DFT results

ScTaO₄ (#30), +1.6% [001] uniaxial strain, lateral dimensions fixed | DFT (PBE) | energy relative to the unstrained cell 2.326 meV/atom | uniaxial stress, positive in tension 3.838 GPa
WTaTe₄, 2D slab, +1.5% equibiaxial in-plane strain | DFT-LDA (remark: doubtful) | energy relative to the unstrained cell 6.121 meV/atom